Simulation summary

| Compound | Case | Method | r(Si–F_leaving) [angstrom] | new Si–O bond length [angstrom] | Angle between the newly formed bond and the leaving-group bond [°] |
|---|---|---|---|---|---|
| the intermediate in the aqueous cleavage of the Si-F bond of SiH(SiH3)2-F (a cluster model of silicon after a halogen's etch) by OH⁻ | 3 further explicit waters, etchant at 1 mol/L, associative path; at this point: adduct | B3LYP-D4/C-PCM | 1.908 | 1.805 | 174 |